Simulation summary

Sn2PtS4Se2 [C2/m] by LDA -> average electron effective mass 0.32 m₀
alpha-As2Te3, +4.5% shear, axes [001] and [010] by r²SCAN+D3(BJ) (remark: doubtful) -> average electron effective mass 0.17 m₀ [experimental value: unstrained As2Te3 (C2/m): electron mass = 0.36 m_e (300 K)]
Li4SnS4 [I-42m, tetragonal] by r2SCAN -> average electron effective mass 0.55 m₀
cubic spinel CdIn2O4, under 4 GPa by HLE17 -> average electron effective mass 0.25 m₀